Calculated properties

formula & space group & case & theory & remark & result \\
\hline
amorphous gallium zinc oxide with an atomic Ga:Zn ratio of 1:5 & - & O atom (neighbours Zn at 1.96 Å (which has 3 O), Zn at 2.01 Å (3 O), Zn at 2.03 Å (4 O), Zn at 2.20 Å (4 O); 2.89 Å from the defect) at an O vacancy (charge +1; the missing O was bonded to 4 Zn; nearest metals Zn at 1.6 Å, Zn at 2.1 Å, Zn at 2.7 Å, Zn at 2.7 Å and Ga at 3.2 Å) & HSE06 on r2SCAN geometries & not checked against measurements; a learned potential made the glass; this form is never the stable one in HSE06 & isotropic ¹⁷O hyperfine coupling -71.8 MHz; principal ¹⁷O hyperfine value (smallest in size) -61.0 MHz; principal ¹⁷O hyperfine value (middle in size) -61.8 MHz; principal ¹⁷O hyperfine value (largest in size) -92.5 MHz \\
ZrC & Fm-3m & (100) surface, 16.5 Å slab, relaxed in the 1×1 cell, cut between atomic planes 2.36 Å apart, with Zr and C outermost on both sides, for the Zr atom 2.34 Å below the outermost atom & DFT (r2SCAN) & - & outward displacement from the bulk site -0.01 Å; lateral displacement from the bulk site 0.00 Å; Bader charge 1.98 e; shortest Zr-C distance 2.332 Å \\
dissociation of adsorbed AlHI$_2$ into adsorbed AlHI and I on the Al/Ir-terminated IrAl(110) surface & - & - & harmonic transition-state theory on r2SCAN+rVV10//rev-vdW-DF2 & the same calculation in rev-vdW-DF2 missed its lab check on barriers; the barrier may be too low, as DFT didn't follow the whole path & log10 of the reaction probability per collision from the gas (300 °C) 0.0 \\
individual Pt adatom at the Cu(111) B-step with triangular microfacets & - & - & transition-state theory on PBEsol with r2SCAN+rVV10's prefactor & the same calculation in r2SCAN+rVV10 missed its lab check on barriers; the adatom is metastable, as it's lower once it enters or rearranges the surface & rate per path of descending the step by a hop (25 °C) 2.8e-05 s⁻¹; rate per path of descending the step by a hop (100 °C) 0.063 s⁻¹; rate per path of descending the step by a hop (250 °C) 420 s⁻¹; rate per path of descending the step by a hop (400 °C) 56000 s⁻¹ \\